First-principles data

NiAs-type chromium antimonide (AFM, alternating (0001) planes) was studied in DFT (PBEsol), where its magnetization M equals 0.0 μ_B/atom.
Within DFT-LDA, Sc2InGaSe6 in R3, No. 146 (+3% (0001) biaxial strain) is found to have a calculated lowest direct bandgap of 0.744 eV.
Within DFT (PBEsol), 2H-BaMnO3 in P63/mmc is found to have a magnetization M of 0.6 μ_B/atom.
In3GaAl2N6 in P3m1, No. 156 (+0.5% (10-10) biaxial strain) was studied in r2SCAN meta-GGA, where its calculated lowest direct bandgap equals 0.525 eV.
Within DFT (PBEsol), Cd6SeTe5 in P-3m1, No. 164 is found to have an average volume per atom of 26 Å^3/atom.
Al4PAs2Sb in Pmm2, No. 25 was studied in PET-OMat-S (machine-learned potential), where its formation energy equals -0.4 eV atom⁻¹.
4H-germanium (-2% (0001) biaxial strain) was studied in r2SCAN meta-GGA, where its lowest q = 0 optical phonon frequency ν_opt (minus sign if imaginary) equals 51.50 cm-1.
Fe2Co4SbSi in R-3m, No. 166 was studied in MACE-MPA-0 (machine-learned potential), where its Voigt–Reuss–Hill shear modulus equals 64.19 GPa, its E_VRH equals 174.1 GPa, its elastic stiffness coefficient c11 equals 338.2 GPa, its elastic stiffness coefficient c12 equals 152.5 GPa, its elastic stiffness coefficient c13 equals 125.0 GPa and its elastic stiffness coefficient c33 equals 335.2 GPa.